{"compound": "NiPd2Si4", "space_group": "C2/m", "method": "HSE06 hybrid DFT", "remark": "doubtful: it includes the strain energy of another functional's geometry", "energy of mixing from Pd3Si4 and Ni3Si4 in the C2/m structure [meV/atom]": -0.822}
{"compound": "ZnGa3Al12", "space_group": "P4/mmm", "method": "r2SCAN+SOC", "remark": "doubtful", "density of states within about 0.4 eV of the Fermi level [states/eV per atom]": 0.397}
{"compound": "ThCr2Si2-type HoFe2Si2", "space_group": "#139", "method": "DFT (PBEsol)", "volume [Å³ per atom]": 14}
{"compound": "N1 Ti3 (10-10) surface", "space_group": "#167", "system": "5.9 Å film", "method": "HSE06 hybrid DFT", "calculated band gap [eV]": 0.0}
{"compound": "As4 Ca1 Rh6", "space_group": "#187", "system": "neutral H_i, 33-atom cell", "method": "r2SCAN meta-GGA", "density of states within about 0.4 eV of the Fermi level [states/eV per atom]": 0.438}
{"compound": "Ta4C2SbAs", "space_group": "P-6m2", "system": "(11-20) surface, 8.3 Å film", "method": "HSE06 hybrid DFT", "remark": "doubtful: it includes the strain energy of another functional's geometry", "surface energy [J/m²]": 2.3}
{"compound": "Al5 Ni4 Ti1", "space_group": "#123", "system": "Zn_Ni (site 2 of 2), 1 in 16", "method": "rMS-RPBEl", "remark": "doubtful: it includes the strain energy of another functional's geometry", "substitution energy [eV]": 1.5}
{"compound": "C1 N2 Zr6", "space_group": "#162", "system": "neutral V_N, 27-atom cell", "method": "TM", "density of states within about 0.4 eV of the Fermi level [states/eV per atom]": 0.838}
{"compound": "Hg1 Se1 (0 0 1) surface", "space_group": "#59", "system": "19.2 Å film", "method": "GAM", "remark": "doubtful: it includes the strain energy of another functional's geometry", "surface energy [J/m²]": 0.3}
{"compound": "Ca1 In8 La1 Y2", "space_group": "#160", "method": "BLYP", "remark": "doubtful: it includes the strain energy of another functional's geometry", "energy of mixing from CaY3In8 and CaLa3In8 in the R3m structure [meV/atom]": 7.506}
{"compound": "Fe1 Mn1 Si2", "space_group": "#4", "system": "neutral V_Mn, 32-atom cell, from the pure elements", "method": "r2SCAN meta-GGA", "defect formation energy [eV]": 1.2}
{"compound": "Ti12Sn3Pb", "space_group": "Imm2", "method": "HSE06 hybrid DFT", "remark": "doubtful: it includes the strain energy of another functional's geometry", "energy of mixing from Ti3Sn and Ti3Pb in the Cmcm structure [meV/atom]": 0.216}
{"compound": "As1 Cs2 Tl1", "space_group": "#38", "method": "r2SCAN meta-GGA", "hole mass (harmonic mean over directions) [m_e]": 2.361}
{"compound": "IrO2", "space_group": "P42/mnm", "system": "Ca substituting for Ir, 1 in 8", "method": "HISS+SOC", "density of states within about 0.4 eV of the Fermi level [states/eV per atom]": 0.235}
{"compound": "C3 Nb3 Ta1 V2", "space_group": "#156", "system": "neutral v_Nb (site 2 of 3), 36-atom cell", "method": "HSE06 hybrid DFT", "density of states within about 0.4 eV of the Fermi level [states/eV per atom]": 0.337}
{"compound": "Cu2 P2 U1 (11-20) surface", "space_group": "#164", "system": "3.8 Å film", "method": "rev-vdW-DF2+SOC", "remark": "doubtful: it includes the strain energy of another functional's geometry", "surface energy [J/m²]": 1.4}
{"compound": "La2 Mg1 Y1", "space_group": "#119", "method": "HSE06 hybrid DFT", "remark": "doubtful: it includes the strain energy of another functional's geometry", "energy of formation [eV per atom]": 0.0}
{"compound": "Hf2MoFe3", "space_group": "R-3m", "system": "neutral Mo vacancy, 24-atom cell", "method": "optPBE-vdW", "remark": "not the ground state", "density of states within about 0.4 eV of the Fermi level [states/eV per atom]": 1.048, "spin polarisation near the Fermi level [%]": -8.53, "net spin moment of the cell [μB]": 15.17, "largest spin moment on one atom [μB]": 1.637}
{"compound": "In2 O7 V2 (1 1 0) surface", "space_group": "#12", "system": "10.3 Å film", "method": "HSE06 hybrid DFT", "calculated band gap [eV]": 1.1}
{"compound": "beta-K2SO4-type Ba2SiO4", "system": "Y_Ba (7-fold site), 1 in 8", "method": "HSE06 hybrid DFT", "remark": "doubtful: it includes the strain energy of another functional's geometry", "substitution energy [eV]": 1.7}
{"compound": "Ba2 Se3 Zn1", "space_group": "#62", "system": "neutral Se_i, 48-atom cell, from the pure elements", "method": "mBEEF", "remark": "doubtful: it includes the strain energy of another functional's geometry", "defect formation energy [eV]": 1.5}
{"compound": "Al1 Ir2 Nb1 Sr1", "space_group": "#119", "method": "TASK", "density of states within about 0.4 eV of the Fermi level [states/eV per atom]": 0.730}
{"compound": "TaW2Mo", "space_group": "Imm2", "system": "(010) surface, 11.2 Å film", "method": "HSE06 hybrid DFT", "work function [eV]": 4.8}
{"compound": "Cd4 Te5 Zn1 (0 1 0) surface", "space_group": "#8", "system": "9.0 Å film", "method": "r2SCAN meta-GGA", "electron affinity [eV]": 3.6}